First-principles data

Sr₂AgMg (Amm2, #38) was studied in DFT (PBEsol), where its average volume per atom equals 33.9 Å³/atom. Within PET-OMat-S (machine-learned potential), InGa2Al2As5 (Cm) is found to have an average volume per atom of 24.8 Å³/atom. Within hybrid DFT (HSE06), Rb₂CdF₆ (Fm3̄m, #225) is found to have an average volume per atom of 18.8 Å³/atom. LiAg₃TiSe₂S₂ (Cmm2, #35) was studied in SevenNet-0+D3(BJ) (machine-learned potential), where its average volume per atom equals 23.3 Å³/atom.